Calculated properties

At the r2SCAN level, rhombohedral C2 Na1 O2 Ta1 Zr2 (R-3m, no. 166) shows a G-modulus of 114 GPa and a modulus of elasticity of 279 GPa. According to r2SCAN, hexagonal B11 C3 N10 (P-6m2, no. 187) has a G-modulus of 89 GPa and a modulus of elasticity of 216 GPa. According to r2SCAN, tetragonal Rh2 Sb1 Sc1 (I4/mmm, no. 139) has a G-modulus of 65 GPa and a modulus of elasticity of 172 GPa. At the r2SCAN level, triclinic Al3 B3 Mg1 O10 (P-1, no. 2) shows a G-modulus of 161 GPa and a modulus of elasticity of 391 GPa. According to r2SCAN, cubic Ge1 Pd6 Ti1 (Fm-3m, no. 225) has a G-modulus of 77 GPa and a modulus of elasticity of 203 GPa. At the r2SCAN level, trigonal Fe12 Na1 Sb6 (P-31m, no. 162) shows a G-modulus of 27 GPa and a modulus of elasticity of 71 GPa. At the r²SCAN+U level, monoclinic Cu1 Li1 O2 (P21/c, no. 14) shows a G-modulus of 57 GPa and a modulus of elasticity of 139 GPa. According to r2SCAN, orthorhombic Ag1 Ga11 O17 (Cmcm, no. 63) has a G-modulus of 44 GPa and a modulus of elasticity of 119 GPa. According to r2SCAN, trigonal Au5 B2 Pt10 (P31m, no. 157) has a G-modulus of 45 GPa and a modulus of elasticity of 127 GPa. According to r2SCAN, orthorhombic B2 Ge1 Mo1 Ta1 (Pmmn, no. 59) has a G-modulus of 161 GPa and a modulus of elasticity of 392 GPa. According to r2SCAN, trigonal C3 Ni2 Ti4 (P-3m1, no. 164) has a G-modulus of 107 GPa and a modulus of elasticity of 271 GPa. At the r2SCAN level, Ir32ZnAl31 (Im-3m) shows a G-modulus of 135 GPa and a modulus of elasticity of 343 GPa. At the r²SCAN+rVV10 level, monoclinic Al1 In1 Pd4 (P21/m, no. 11) shows a G-modulus of 49 GPa and a modulus of elasticity of 133 GPa. At the r2SCAN level, monoclinic As1 Cu1 O4 Tl2 (P21, no. 4) shows a G-modulus of 10 GPa and a modulus of elasticity of 25 GPa. According to r²SCAN+rVV10, NaAlSnP2 (Pnma) has a G-modulus of 25 GPa and a modulus of elasticity of 64 GPa. According to r2SCAN, orthorhombic As1 Cu1 Rb2 (Cmcm, no. 63) has a G-modulus of 8 GPa and a modulus of elasticity of 21 GPa. At the r2SCAN level, monoclinic K3 Na1 O6 Sn2 (C2/m, no. 12) shows a G-modulus of 52 GPa and a modulus of elasticity of 131 GPa. At the r2SCAN level, triclinic Br1 Cl1 F4 Rb2 Te1 (P-1, no. 2) shows a G-modulus of 6 GPa and a modulus of elasticity of 16 GPa. At the r2SCAN level, YCoSi2 (P63/mmc) shows a G-modulus of 90 GPa and a modulus of elasticity of 221 GPa. According to r²SCAN+rVV10, orthorhombic Rh1 S6 Sc3 (Fdd2, no. 43) has a G-modulus of 38 GPa and a modulus of elasticity of 95 GPa. At the r2SCAN level, Al23Ge6RuO48 (Pm) shows a G-modulus of 102 GPa and a modulus of elasticity of 259 GPa. According to r2SCAN, CsLuO2 (R-3m) has a G-modulus of 52 GPa and a modulus of elasticity of 132 GPa. At the r2SCAN level, Li4NiSn4O12 (I212121) shows a G-modulus of 56 GPa and a modulus of elasticity of 142 GPa. According to r2SCAN, Cs3PbLa4Ta5O21 (P1) has a G-modulus of 22 GPa and a modulus of elasticity of 55 GPa. At the r²SCAN+rVV10 level, orthorhombic O4 Se1 Zr1 (Pnma, no. 62) shows a G-modulus of 38 GPa and a modulus of elasticity of 97 GPa. According to r²SCAN+rVV10, trigonal Al2 Dy1 Si2 (P-3m1, no. 164) has a G-modulus of 48 GPa and a modulus of elasticity of 122 GPa. According to r2SCAN, orthorhombic Co2 Ni1 Si6 (Immm, no. 71) has a G-modulus of 86 GPa and a modulus of elasticity of 225 GPa. At the r2SCAN level, hexagonal Al2 Fe7 Si4 (P6/mmm, no. 191) shows a G-modulus of 87 GPa and a modulus of elasticity of 221 GPa. According to r²SCAN+rVV10, SrSnTe2 (R-3m) has a G-modulus of 24 GPa and a modulus of elasticity of 60 GPa. At the r2SCAN level, LaCo12B6 (R-3m) shows a G-modulus of 122 GPa and a modulus of elasticity of 306 GPa. According to r2SCAN, monoclinic F6 Li1 Na1 Rb1 Tl1 (P21, no. 4) has a G-modulus of 18 GPa and a modulus of elasticity of 46 GPa. At the r2SCAN level, rhombohedral Mo6 O16 Tl2 Zn3 (R-3m, no. 166) shows a G-modulus of 36 GPa and a modulus of elasticity of 88 GPa.